Relaxed structures from a DFT study of Ga on Si's site near the interface of Si3N4 on the polar faces of Al0.25Ga0.75N

They can include metastable forms and reference structures, such as a clean host or a free molecule. Learned potentials proposed many of the starting structures, and made any amorphous part.

A periodic cell (Al20Ga56H21N146Si49, charge -3), relaxed in r2SCAN:
292
Lattice="11.4786 0 0 -0.4415 11.4701 0 -0.3003 -0.2072 23.7841" pbc="T T T"
H 7.172 10.264 0.007
N 10.13 1.135 0.493
N 9.111 4.33 0.712
N 4.242 11.021 0.734
N 6.028 4.983 0.846
N 6.905 1.939 0.883
N 3.753 2.662 0.86
N 0.671 3.406 0.884
N -0.176 6.547 0.926
N 5.153 7.987 0.918
N 2.026 8.823 0.908
N 10.47 9.612 0.888
N 1.568 0.345 0.971
N 8.21 7.319 0.978
N 7.389 10.367 0.994
Ga 8.679 2.432 1.202
N 3.003 5.763 1.151
Al 9.171 10.922 1.305
Ga 6.456 0.219 1.404
Ga 3.301 0.834 1.405
Al 0.329 1.605 1.359
Ga 5.601 3.152 1.425
Al 0.755 10.118 1.429
Ga 2.468 4.017 1.472
Ga 10.863 4.734 1.494
Ga 7.785 5.498 1.479
Al 4.699 6.216 1.487
Ga 1.658 6.996 1.468
Ga 10.005 7.832 1.499
Ga 6.893 8.584 1.534
Ga 3.805 9.282 1.457
N 9.155 10.893 3.245
N 0.297 1.689 3.298
N 8.732 2.466 3.271
N 6.462 0.149 3.375
N 3.436 0.899 3.379
N 5.594 3.28 3.397
N 2.507 3.984 3.443
N 10.899 4.761 3.411
N 7.774 5.497 3.416
N 4.783 6.292 3.414
N 10.006 7.816 3.429
N 3.83 9.275 3.413
N 0.788 10.029 3.357
N 1.658 7.07 3.469
N 6.877 8.572 3.458
Ga 1.631 0.396 3.909
Ga 10.031 1.197 3.943
Ga 6.941 1.963 3.903
Al 2.985 5.774 3.891
Ga 3.842 2.697 3.992
Ga 0.747 3.447 3.998
Ga 9.135 4.222 3.99
Al 6.034 5.012 3.992
Ga -0.111 6.548 4.027
Ga 8.239 7.297 4.02
Al 5.149 8.043 4.016
Al 2.076 8.816 4.009
Ga 10.478 9.627 3.967
Ga 7.39 10.39 3.964
Ga 4.285 11.091 4.022
N 1.656 0.426 5.897
N 10.053 1.192 5.906
N 6.946 1.919 5.902
N 3.857 2.708 5.944
N 9.202 4.262 5.943
N 6.065 5.006 5.88
N 2.961 5.799 5.852
N 5.145 8.099 5.902
N 2.126 8.825 5.915
N 10.491 9.628 5.916
N 7.378 10.42 5.927
N 0.735 3.501 5.957
N -0.082 6.519 5.983
N 8.274 7.325 5.955
N 4.33 11.094 5.987
Al 6.507 0.182 6.526
Ga 8.715 2.46 6.517
Ga 5.632 3.22 6.53
Ga 2.535 4.015 6.522
Al 10.941 4.761 6.536
Ga 7.825 5.519 6.517
Ga 4.729 6.284 6.513
Al 1.685 7.056 6.475
Ga 10.065 7.842 6.536
Ga 6.926 8.617 6.515
Al 3.855 9.337 6.524
Ga 0.794 10.116 6.548
Ga 9.163 10.889 6.55
Ga 3.416 0.926 6.558
Ga 0.345 1.698 6.56
N 6.516 0.197 8.435
N 10.97 4.762 8.431
N 1.709 7.069 8.369
N 3.907 9.309 8.411
N 3.404 0.976 8.521
N 0.393 1.676 8.529
N 8.735 2.479 8.458
N 5.613 3.264 8.493
N 2.595 3.981 8.489
N 7.799 5.529 8.45
N 4.809 6.294 8.477
N 10.078 7.89 8.478
N 6.921 8.609 8.458
N 0.825 10.168 8.516
N 9.184 10.899 8.498
Ga 9.176 4.289 9.032
Ga -0.058 6.582 9.01
Ga 8.288 7.336 9.016
Al 5.203 8.067 9.029
Ga 10.065 1.218 9.112
Ga 6.963 1.982 9.095
Al 3.886 2.731 9.098
Ga 0.827 3.492 9.132
Al 6.084 5.011 9.063
Ga 3.006 5.794 9.083
Ga 2.137 8.832 9.088
Ga 7.406 10.391 9.091
Ga 4.292 11.115 9.064
Al 1.699 0.433 9.152
Ga 10.535 9.677 9.177
N 9.191 4.309 10.947
N -0.019 6.637 10.927
N 8.329 7.363 10.919
N 5.211 8.074 10.909
N 10.064 1.296 11.047
N 3.912 2.742 10.989
N 6.122 4.992 10.958
N 2.967 5.837 11.026
N 2.187 8.796 11.04
N 7.432 10.403 11.048
N 4.269 11.042 11.001
N 1.677 0.445 11.053
N 7.047 1.985 11.059
N 0.825 3.484 11.131
N 10.551 9.751 11.179
Ga 10.968 4.859 11.515
Ga 6.471 0.172 11.582
Al 0.353 1.692 11.637
Al 8.793 2.584 11.593
Ga 5.668 3.218 11.64
Ga 7.861 5.606 11.608
Ga 4.78 6.27 11.575
Al 1.67 7.072 11.646
Ga 10.087 7.897 11.57
Ga 6.981 8.587 11.566
Al 3.931 9.263 11.585
Ga 3.459 0.95 11.71
Ga 2.628 4.045 11.767
Ga 0.943 10.111 11.814
Ga 9.138 11.027 11.767
H 0.234 1.46 13.206
H 3.608 1.085 13.265
N 6.169 0.089 13.411
N 8.988 2.979 13.39
N 10.814 5.228 13.414
N 9.983 7.843 13.45
N 6.995 8.278 13.444
N 8.095 5.763 13.52
N 5.032 6.138 13.467
N 1.398 7.203 13.502
N 4.083 8.73 13.516
N 3.051 4.269 13.603
N 5.655 3.17 13.735
N 1.586 9.889 13.698
N 9.099 0.027 13.765
H 6.634 3.435 13.902
H 0.017 4.574 13.857
H 4.284 9.662 13.918
Si 9.202 4.59 13.974
Si 8.41 7.418 14.013
Si -0.214 6.875 14.059
Si 5.505 7.647 14.06
H 0.503 2.694 14.224
Si 4.622 4.675 14.239
Si 2.39 8.404 14.259
H 9.409 11.013 14.345
Si 5.743 1.407 14.484
Si 7.045 11.216 14.451
Si 8.94 1.755 14.571
N 0.615 3.454 14.902
Si 0.886 10.698 14.965
Si 2.244 3.927 15.055
N 7.375 1.406 15.153
N 1.59 0.879 15.319
N 10.672 10.728 15.429
N 9.327 4.354 15.638
N 4.765 0.533 15.719
N 10.204 1.889 15.741
N 3.437 2.783 15.676
N 8.493 7.833 15.709
N 6.678 10.183 15.719
N -0.39 6.783 15.771
N 5.707 7.677 15.773
N 2.85 8.169 15.927
Si 10.743 3.495 16.05
N 4.781 4.872 15.979
N 2.083 5.376 16.047
Si -0.024 0.846 16.127
Si 3.114 1.212 16.09
H 9.1 5.073 16.318
Si 7.087 8.602 16.296
N 1.27 10.065 16.521
Si 4.369 7.985 16.738
Si 5.399 10.933 16.725
Si 0.625 5.806 16.824
Si 9.825 7.519 16.768
Si 4.571 3.375 16.876
Si 3.458 5.42 17.039
Si -0.354 10.198 17.047
H 6.565 2.311 17.063
Si 2.601 9.434 17.229
N 4.332 9.674 17.25
N -0.033 4.239 17.383
N 5.726 2.43 17.634
N 10.353 8.908 17.733
N -0.069 0.302 17.802
N 2.792 1.296 17.763
H 6.89 6.142 17.823
N 6.93 0.133 17.959
N 3.414 4.019 17.998
N 9.46 6.364 17.958
N 3.889 6.788 18.001
N 7.167 8.831 17.982
H 2.182 0.587 18.149
N 0.711 6.822 18.176
Si 7.478 10.418 18.697
Si 2.648 2.705 18.764
Si 8.001 5.873 18.791
N 10.002 2.386 18.922
N 2.181 9.206 18.874
Si 6.087 1.28 19.026
H 9.063 2.808 19.021
Si -0.262 3.66 19.043
Si 10.442 0.755 19.239
Si 10.717 6.439 19.172
Si 1.858 7.542 19.212
N 9.09 10.696 19.293
N 8.216 4.37 19.383
N 1.103 2.702 19.504
Si 10.239 9.277 19.474
Si 6.636 8.198 19.552
N 5.003 0.026 19.771
Si 4.44 6.364 19.768
N -0.262 5.076 19.984
N 3.709 2.567 20.106
N 5.487 4.916 20.066
N 7.623 6.978 20.128
N 5.009 8.015 20.052
N 6.713 9.853 20.139
N 10.107 7.728 20.178
N 6.718 2.178 20.254
Si 6.964 3.844 20.326
Si 1.834 10.151 20.341
N 2.261 0.385 20.392
N 0.112 9.886 20.392
Si 3.879 0.954 20.633
N 3.147 5.499 20.563
Si 4.848 9.83 20.605
Si 4.128 4.103 20.735
Si 1.134 1.589 20.862
N 11.024 0.89 21.027
H -0.283 10.633 20.981
Ga 1.371 5.95 21.092
Si 8.809 7.427 21.323
H 7.654 0.999 21.51
N 3.207 9.852 21.455
H 0.25 8.246 21.759
Si 7.329 10.17 21.751
N 8.373 0.354 21.93
N 7.251 4.167 22.13
N 8.342 8.858 22.143
N 5.575 10.181 22.234
N 4.096 0.977 22.346
Si 9.805 1.253 22.326
N 1.644 2.394 22.326
N 0.599 7.45 22.277
N 10.069 3.017 22.387
N 4.376 3.751 22.404
N 9.411 6.041 22.361
H 5.519 6.112 22.495
N 0.637 4.974 22.624
Si 8.868 4.356 22.678
Si 4.053 10.825 22.743
Si 3.376 2.425 22.903
Si 0.318 3.393 22.9
Si 5.758 4.691 22.856
Si -0.401 6.269 22.931
H 10.092 9.314 23.649
H 7.947 7.192 23.742
H 4.886 7.805 23.68
H 1.661 8.463 23.667

A periodic cell (Al20Ga56H21N146Si49, charge -3), relaxed in r2SCAN:
292
Lattice="11.4786 0 0 -0.4415 11.4701 0 -0.3003 -0.2072 23.7841" pbc="T T T"
H 7.156 10.292 0.013
N 10.12 1.16 0.494
N 9.085 4.336 0.721
N 4.23 11.044 0.742
N 3.736 2.691 0.842
N 6.003 5 0.824
N 6.888 1.952 0.886
N 0.664 3.456 0.86
N 5.136 8.008 0.91
N 2.006 8.831 0.85
N 10.451 9.632 0.883
N 1.559 0.373 0.957
N -0.216 6.556 0.952
N 8.19 7.336 0.984
N 7.378 10.388 1
N 2.986 5.785 1.119
Ga 8.663 2.439 1.203
Al 0.321 1.639 1.337
Al 9.159 10.949 1.304
Ga 6.444 0.235 1.413
Ga 3.292 0.863 1.394
Ga 5.586 3.171 1.413
Al 0.738 10.144 1.403
Ga 2.462 4.041 1.471
Ga 10.833 4.74 1.51
Ga 7.758 5.512 1.472
Al 4.682 6.235 1.473
Ga 1.639 7.004 1.459
Ga 9.975 7.863 1.518
Ga 6.876 8.606 1.532
Ga 3.793 9.303 1.454
N 9.148 10.91 3.245
N 0.291 1.713 3.282
N 8.721 2.48 3.272
N 0.783 10.042 3.333
N 6.453 0.163 3.381
N 3.428 0.919 3.37
N 5.584 3.296 3.388
N 2.499 4.006 3.438
N 10.886 4.774 3.419
N 7.76 5.513 3.411
N 4.768 6.307 3.403
N 9.993 7.835 3.439
N 3.815 9.29 3.405
N 1.647 7.089 3.451
N 6.864 8.588 3.457
Ga 1.623 0.414 3.895
Ga 10.027 1.215 3.938
Ga 6.93 1.979 3.902
Al 2.975 5.793 3.896
Ga 3.833 2.715 3.988
Ga 0.74 3.463 4
Ga 9.118 4.236 3.992
Al 6.021 5.027 3.988
Ga -0.122 6.564 4.026
Ga 8.224 7.311 4.022
Al 5.138 8.058 4.012
Al 2.065 8.833 4.006
Ga 10.473 9.646 3.965
Ga 7.384 10.405 3.965
Ga 4.273 11.108 4.019
N 2.955 5.814 5.85
N 1.651 0.436 5.886
N 10.052 1.204 5.902
N 6.942 1.931 5.899
N 3.851 2.721 5.939
N 9.196 4.274 5.942
N 6.058 5.019 5.876
N 5.139 8.111 5.897
N 2.12 8.836 5.91
N 10.49 9.639 5.913
N 7.376 10.431 5.927
N 0.732 3.512 5.955
N -0.085 6.531 5.98
N 8.269 7.336 5.955
N 4.324 11.104 5.982
Al 6.503 0.192 6.523
Ga 8.713 2.47 6.516
Ga 5.628 3.231 6.528
Ga 2.531 4.026 6.522
Al 10.937 4.772 6.536
Ga 7.82 5.53 6.519
Ga 4.725 6.296 6.513
Al 1.679 7.068 6.479
Ga 10.061 7.853 6.536
Ga 6.922 8.627 6.515
Al 3.85 9.347 6.523
Ga 0.791 10.128 6.55
Ga 9.162 10.901 6.549
Ga 3.411 0.937 6.554
Ga 0.343 1.707 6.559
N 6.518 0.203 8.431
N 10.972 4.77 8.43
N 1.709 7.076 8.37
N 3.908 9.314 8.409
N 3.404 0.982 8.515
N 0.397 1.682 8.527
N 8.738 2.486 8.456
N 5.615 3.27 8.489
N 2.596 3.989 8.487
N 7.802 5.535 8.45
N 4.811 6.301 8.475
N 10.081 7.896 8.477
N 6.924 8.614 8.457
N 0.827 10.174 8.516
N 9.188 10.904 8.496
Ga 9.179 4.295 9.036
Ga -0.056 6.588 9.016
Ga 8.292 7.341 9.02
Al 5.206 8.074 9.03
Ga 10.068 1.224 9.112
Ga 6.967 1.987 9.091
Al 3.887 2.736 9.094
Ga 0.828 3.499 9.133
Al 6.087 5.017 9.062
Ga 3.007 5.801 9.084
Ga 2.14 8.839 9.094
Ga 7.41 10.396 9.089
Ga 4.294 11.121 9.062
Al 1.701 0.438 9.153
Ga 10.538 9.681 9.183
N -0.011 6.639 10.932
N 8.342 7.362 10.923
N 5.221 8.078 10.909
N 10.072 1.297 11.046
N 3.918 2.743 10.982
N 9.199 4.31 10.951
N 6.131 4.993 10.954
N 2.974 5.839 11.024
N 2.195 8.796 11.044
N 7.444 10.403 11.043
N 4.277 11.044 10.997
N 1.684 0.445 11.052
N 7.056 1.984 11.053
N 0.831 3.486 11.131
N 10.559 9.749 11.185
Ga 10.977 4.862 11.525
Ga 6.481 0.17 11.577
Al 0.361 1.693 11.639
Al 8.802 2.584 11.595
Ga 5.676 3.215 11.632
Ga 7.868 5.606 11.614
Ga 4.788 6.272 11.57
Ga 10.099 7.895 11.588
Ga 6.995 8.587 11.568
Al 3.941 9.265 11.59
Ga 3.467 0.952 11.707
Al 1.678 7.072 11.655
Ga 2.636 4.046 11.766
Ga 0.953 10.111 11.823
Ga 9.147 11.027 11.77
H 0.247 1.452 13.205
H 3.617 1.081 13.259
N 6.187 0.074 13.405
N 9.005 2.972 13.393
N 10.831 5.226 13.428
N 7.02 8.275 13.445
N 8.111 5.757 13.525
N 5.051 6.134 13.455
N 1.415 7.19 13.513
N 10.005 7.834 13.47
N 4.097 8.726 13.517
N 3.067 4.272 13.597
N 5.671 3.154 13.713
N 1.592 9.874 13.706
N 9.117 0.017 13.764
H 6.651 3.416 13.883
H 0.034 4.564 13.861
H 4.298 9.655 13.925
Si 9.217 4.583 13.98
Si 8.429 7.41 14.028
Si -0.192 6.868 14.09
Si 5.525 7.642 14.054
H 0.537 2.671 14.227
Si 4.646 4.665 14.219
Si 2.408 8.392 14.27
H 9.421 10.997 14.347
Si 7.062 11.203 14.449
Si 5.755 1.391 14.475
Si 8.957 1.745 14.575
N 0.64 3.442 14.894
Si 0.879 10.664 14.979
N 7.388 1.394 15.147
Si 2.267 3.921 15.052
N 1.582 0.845 15.325
N 10.668 10.693 15.455
N 3.449 2.744 15.639
N 9.351 4.343 15.641
N 4.777 0.507 15.703
N 10.228 1.874 15.741
N 8.514 7.814 15.728
N 6.704 10.172 15.72
N -0.35 6.792 15.814
N 5.729 7.667 15.757
N 4.814 4.83 15.948
N 2.87 8.15 15.935
Si 10.772 3.484 16.038
Si -0.023 0.811 16.149
Si 3.118 1.18 16.071
N 2.113 5.366 16.06
H 9.122 5.054 16.328
Si 7.101 8.587 16.299
N 1.275 10.024 16.528
Si 4.398 7.961 16.738
Si 5.412 10.916 16.717
Si 4.593 3.331 16.835
Si 9.839 7.506 16.805
Si 0.667 5.806 16.863
Si 3.512 5.392 17.029
H 6.586 2.265 17.058
Si -0.346 10.161 17.071
Si 2.627 9.423 17.235
N 4.353 9.657 17.241
N -0.011 4.236 17.372
N 5.743 2.401 17.617
N 2.803 1.256 17.744
N -0.059 0.262 17.83
H 6.922 6.084 17.79
N 10.356 8.888 17.782
N 6.925 0.115 17.962
N 3.444 3.968 17.951
N 9.477 6.346 17.992
N 4.005 6.742 17.963
N 7.149 8.81 17.987
H 2.191 0.55 18.134
N 0.736 6.779 18.267
Si 2.66 2.674 18.731
Si 7.46 10.396 18.703
Si 8.001 5.848 18.795
N 9.988 2.351 18.851
N 2.205 9.254 18.887
Si 6.074 1.259 19.025
H 9.061 2.789 18.995
Si -0.276 3.609 18.996
Si 10.706 6.416 19.234
Si 10.426 0.736 19.251
Si 1.709 7.694 19.294
N 9.067 10.686 19.301
N 8.248 4.36 19.418
N 1.109 2.685 19.465
Si 10.209 9.289 19.535
Si 6.593 8.184 19.555
Si 4.426 6.328 19.719
N 4.99 0.004 19.775
N -0.296 4.992 19.981
N 3.724 2.513 20.067
N 5.52 4.895 20.055
N 7.58 6.958 20.117
N 4.971 7.996 20.069
N 6.693 9.835 20.146
N 6.725 2.158 20.242
N 10.063 7.71 20.231
Si 6.976 3.823 20.325
N 2.215 0.369 20.393
N 3.131 5.351 20.365
Si 1.793 10.132 20.424
N 0.084 9.756 20.531
Si 3.844 0.912 20.626
Si 4.824 9.823 20.622
Si 4.165 4.045 20.662
Si 1.104 1.591 20.846
N 1.555 7.468 20.874
N 10.989 0.94 20.998
Ga 1.374 5.603 20.955
H 0.11 8.885 21.066
Si 8.736 7.418 21.328
H 7.648 0.995 21.509
N 3.204 9.901 21.499
Si 7.307 10.171 21.756
N 8.368 0.354 21.935
N 7.223 4.131 22.137
N 8.279 8.835 22.167
N 5.567 10.205 22.248
N 4.057 1 22.344
Si 9.807 1.261 22.302
N 1.614 2.485 22.284
N 10.063 3.049 22.392
N 4.35 3.772 22.362
N 9.328 6.022 22.368
H 5.522 6.127 22.468
N 0.591 5.115 22.62
H -0.159 7.689 22.606
Si 8.826 4.337 22.685
Si 5.733 4.702 22.827
Si 4.05 10.861 22.752
Si 3.352 2.46 22.879
Si 0.292 3.479 22.883
Si -0.542 6.321 22.968
H 1.768 8.571 23.611
H 10.06 9.33 23.645
H 7.923 7.227 23.749
H 4.873 7.833 23.672

A periodic cell (Al20Ga56H21N146Si49, charge -3), relaxed in r2SCAN:
292
Lattice="11.4786 0 0 -0.4415 11.4701 0 -0.3003 -0.2072 23.7841" pbc="T T T"
N 10.144 1.123 0.468
N 9.097 4.33 0.697
N 4.245 11.007 0.72
N 6.911 1.925 0.771
N 3.748 2.661 0.812
N 6.009 4.977 0.812
N 1.572 0.335 0.93
N 0.666 3.381 0.879
N -0.169 6.548 0.901
N 5.152 7.978 0.911
N 2.027 8.812 0.876
N 10.475 9.605 0.864
N 3.008 5.753 1.034
N 8.209 7.321 0.953
N 7.394 10.36 0.977
Ga 8.673 2.421 1.244
Al 9.176 10.914 1.308
Ga 6.468 0.222 1.412
Ga 3.296 0.829 1.405
Al 0.333 1.583 1.371
Ga 5.608 3.123 1.406
Al 0.759 10.112 1.421
Ga 2.475 4.023 1.466
Ga 10.861 4.723 1.5
Ga 7.774 5.507 1.474
Al 4.679 6.214 1.49
Ga 1.681 6.983 1.468
Ga 10.003 7.833 1.5
Ga 6.891 8.581 1.543
Ga 3.805 9.273 1.468
N 9.159 10.887 3.23
N 0.301 1.679 3.289
N 8.721 2.464 3.261
N 0.797 10.019 3.337
N 6.464 0.156 3.36
N 3.437 0.9 3.36
N 5.598 3.272 3.361
N 2.51 3.993 3.423
N 10.898 4.757 3.398
N 7.764 5.498 3.394
N 4.766 6.282 3.401
N 1.671 7.058 3.446
N 10.011 7.808 3.416
N 3.83 9.271 3.405
N 6.872 8.569 3.452
Ga 1.635 0.387 3.922
Ga 10.03 1.191 3.944
Ga 6.939 1.962 3.937
Al 2.983 5.768 3.939
Ga 3.843 2.696 3.989
Ga 0.748 3.439 4.001
Ga 9.129 4.222 3.996
Al 6.03 5.004 3.988
Ga -0.105 6.542 4.029
Ga 8.24 7.296 4.023
Al 5.148 8.038 4.019
Al 2.08 8.809 4.011
Ga 10.483 9.622 3.969
Ga 7.395 10.39 3.971
Ga 4.287 11.092 4.023
N 1.665 0.422 5.894
N 10.057 1.191 5.899
N 6.943 1.918 5.912
N 3.859 2.709 5.935
N 9.207 4.264 5.941
N 6.065 5.002 5.872
N 2.963 5.797 5.865
N 8.275 7.322 5.949
N 5.145 8.096 5.899
N 2.131 8.817 5.91
N 10.498 9.622 5.913
N 7.379 10.421 5.926
N 0.739 3.499 5.952
N -0.07 6.514 5.976
N 4.334 11.089 5.98
Al 6.508 0.179 6.534
Ga 8.722 2.458 6.521
Ga 5.632 3.22 6.541
Ga 2.535 4.008 6.534
Al 10.945 4.76 6.54
Ga 7.829 5.518 6.523
Ga 4.737 6.284 6.521
Al 1.687 7.056 6.488
Ga 10.068 7.835 6.536
Ga 6.93 8.616 6.518
Al 3.857 9.334 6.527
Ga 3.422 0.925 6.563
Ga 0.347 1.692 6.565
Ga 0.799 10.115 6.556
Ga 9.169 10.889 6.552
N 6.515 0.2 8.44
N 10.975 4.764 8.436
N 1.714 7.072 8.378
N 3.912 9.309 8.418
N 3.409 0.981 8.528
N 0.401 1.675 8.537
N 8.738 2.482 8.464
N 5.612 3.27 8.505
N 2.599 3.983 8.498
N 7.8 5.529 8.458
N 4.814 6.299 8.485
N 10.081 7.882 8.476
N 6.925 8.609 8.462
N 0.838 10.175 8.523
N 9.19 10.9 8.502
Ga 9.181 4.289 9.034
Ga -0.056 6.584 9.012
Ga 8.294 7.338 9.018
Al 5.211 8.072 9.031
Ga 10.071 1.219 9.114
Ga 6.969 1.983 9.093
Al 3.888 2.732 9.101
Ga 0.828 3.49 9.134
Al 6.088 5.017 9.063
Ga 3.01 5.796 9.082
Ga 2.14 8.837 9.094
Ga 7.413 10.394 9.088
Ga 4.297 11.118 9.065
Al 1.706 0.439 9.16
Ga 10.544 9.67 9.172
N -0.009 6.637 10.936
N 8.339 7.365 10.932
N 5.223 8.08 10.918
N 3.917 2.748 10.996
N 9.196 4.311 10.96
N 6.126 5.003 10.962
N 2.974 5.841 11.031
N 4.271 11.048 11.012
N 1.692 0.459 11.077
N 10.072 1.303 11.058
N 7.052 1.987 11.07
N 0.834 3.489 11.143
N 2.198 8.8 11.056
N 7.439 10.412 11.053
N 10.57 9.748 11.182
Ga 10.976 4.861 11.505
Ga 6.478 0.172 11.573
Al 0.357 1.701 11.642
Al 8.798 2.584 11.593
Ga 5.676 3.228 11.618
Ga 7.867 5.609 11.598
Ga 4.785 6.276 11.561
Al 1.678 7.075 11.639
Ga 10.102 7.906 11.565
Ga 6.997 8.6 11.557
Al 3.94 9.269 11.572
Ga 3.475 0.961 11.711
Ga 2.63 4.051 11.748
Ga 0.942 10.12 11.808
Ga 9.158 11.021 11.755
H 0.237 1.518 13.221
H 3.699 1.128 13.28
N 6.159 0.08 13.415
N 8.974 2.984 13.404
N 10.817 5.234 13.422
N 8.094 5.774 13.528
N 5.034 6.144 13.471
N 1.417 7.198 13.508
N 10.003 7.841 13.464
N 7.009 8.298 13.457
N 4.094 8.734 13.522
N 3.051 4.274 13.603
N 5.641 3.179 13.742
N 1.599 9.892 13.73
N 9.072 0.062 13.811
H 0.017 4.572 13.844
H 6.624 3.43 13.908
H 4.297 9.674 13.905
Si 9.2 4.597 13.965
Si 8.423 7.423 13.999
Si 5.518 7.653 14.037
Si -0.195 6.872 14.056
H 0.488 2.692 14.198
Si 4.624 4.678 14.22
Si 2.397 8.417 14.236
Si 5.7 1.41 14.448
H 9.378 11.026 14.351
Si 7.027 11.24 14.463
Si 8.906 1.762 14.583
N 0.61 3.436 14.901
Si 2.233 3.919 15.029
Si 0.892 10.685 14.991
N 7.326 1.428 15.169
N 1.565 0.876 15.304
N 10.68 10.701 15.457
N 9.334 4.363 15.636
N 4.742 0.533 15.724
N 3.415 2.783 15.682
N 8.507 7.846 15.709
N 10.177 1.884 15.761
N -0.346 6.793 15.792
N 5.72 7.689 15.766
N 6.678 10.217 15.756
N 2.837 8.208 15.921
Si 10.737 3.484 16.029
N 4.781 4.872 15.986
N 2.075 5.355 16.048
Si -0.047 0.838 16.115
Si 3.086 1.204 16.067
H 9.135 5.101 16.3
Si 7.1 8.623 16.278
N 1.288 10.119 16.599
Si 9.852 7.534 16.738
Si 4.367 8.04 16.667
Si 5.393 10.966 16.728
Si 0.626 5.771 16.837
Si 4.545 3.37 16.857
H 6.478 2.189 16.961
Si 3.461 5.405 17.007
Si -0.351 10.205 17.072
Si 2.605 9.437 17.261
N 4.338 9.693 17.27
N -0.047 4.209 17.386
N 5.704 2.408 17.596
N 2.734 1.296 17.732
H 6.942 6.166 17.716
N 10.389 8.885 17.741
N -0.094 0.304 17.809
N 9.517 6.359 17.925
N 3.809 6.838 17.941
N 6.937 0.195 18.012
N 3.422 4.029 18.03
N 7.185 8.85 17.969
H 2.093 0.603 18.097
N 0.801 6.733 18.252
Si 2.596 2.697 18.729
Si 8.039 5.896 18.691
Si 7.476 10.433 18.7
N 9.965 2.355 18.941
H 9.024 2.759 18.916
Si 2.262 7.298 18.901
N 2.255 9.016 18.921
Si 5.971 1.321 19.002
Si -0.297 3.618 19.027
Si 10.428 0.727 19.243
Si 10.745 6.437 19.161
N 8.192 4.361 19.254
N 9.086 10.67 19.298
N 1.068 2.676 19.501
Si 6.68 8.195 19.522
Si 10.224 9.239 19.465
N 5.013 0.019 19.768
Si 4.436 6.41 19.875
N 3.616 2.39 20.049
N -0.301 5.04 19.971
N 5.066 8.014 20.03
N 5.354 4.968 20.087
N 7.625 6.923 20.075
N 6.724 9.841 20.13
N 2.774 6.365 20.236
N 10.085 7.688 20.152
N 2.175 0.263 20.344
N 6.253 2.517 20.256
Si 7.025 4.072 20.338
Si 1.809 10.017 20.331
N 0.091 9.802 20.391
Si 3.767 0.781 20.616
Si 4.772 3.42 20.62
Si 4.879 9.809 20.598
Si 1.103 1.529 20.845
H -0.267 10.597 20.941
N 10.997 0.838 21.013
Ga 1.214 5.753 21.103
Si 8.809 7.373 21.303
N 3.227 9.832 21.417
H 0.202 8.17 21.665
Si 7.333 10.126 21.743
N 8.364 0.316 21.96
N 7.25 4.283 22.089
N 0.575 7.35 22.121
N 8.327 8.802 22.095
N 5.579 10.176 22.216
H 7.556 0.85 22.298
N 4.042 0.924 22.306
N 1.622 2.349 22.291
N 4.421 3.666 22.287
N 9.421 6.012 22.339
Si 9.822 1.212 22.369
N 10.051 2.99 22.372
H 5.409 6.115 22.462
N 0.621 4.912 22.649
Si 8.877 4.35 22.706
Si 4.052 10.797 22.755
Si 3.348 2.394 22.869
Si 0.296 3.324 22.916
Si 5.701 4.713 22.855
Si -0.404 6.248 22.94
H 1.708 8.475 23.638
H 10.107 9.318 23.625
H 7.936 7.211 23.721
H 4.88 7.799 23.673
H 6.873 10.043 23.779
